{"formula": "an O vacancy with added OH near the interface of SiO2 on Si(001) (model 2)", "case": "0.8 Å into the Si from interface 1", "xc": "HSE06", "remark": "one site in one model; shallow levels aren't counted; a lower structure may be missing", "stable defect charge state q from VBM to CBM of Si [e]": 1}